First-principles data

Formula & Symmetry & Case & Theory & Remark & Ionisation energy [eV] \\
\hline
Sr3Si2As4 & C2/c & (001) surface, 12.4 Å film & DFT-PBEsol & - & 4.23 \\
Pb4SnS2Se3 & Cm, no. 8 & (010) facet, thickness t = 8.5 Å & DFT-PBEsol & - & 4.48 \\
NaClF2 & R-3m, no. 166 & (10-10) facet, thickness t = 8.6 Å & MGGAC & - & 7.55 \\
MoSeTe & P63mc, no. 186 & two-dimensional (2D) nanosheet, layer number N = 1 & sX-LDA & doubtful & 6.00 \\
Hf2ZrS3Se3 & P31m, no. 157 & two-dimensional (2D) nanosheet, layer count 2 & mTASK & doubtful & 6.26 \\
KCNS & - & (010) surface slab, approx. thickness 13 Å, Se instead of the outermost S & DFT-PBEsol & - & 5.90 \\
vacancy-ordered double perovskite cesium tin(IV) bromide & - & (111) facet, thickness t = 6.2 Å & DFT-PBEsol & - & 6.31 \\
Ga2Al3As3Sb2 & Imm2 & (100) surface, 8.3 Å film & MS-B86bl & - & 4.81 \\
LaCuO3 & Ama2, no. 40 & (010) facet, thickness t = 19.0 Å & DFT-HSE06 & - & 5.65 \\
Sc2S3 & Fddd & (100) surface, 3.7 Å film & DFT-HSE06 & - & 6.67 \\
Rb2NaRhF6 & Fm-3m & (110) surface, 9.0 Å film & N12 & - & 5.00 \\
γ-manganese(IV) oxide & C2/m, no. 12 & (001) facet, thickness t = 19.6 Å & DFT-HSE06 & not the ground state & 8.49 \\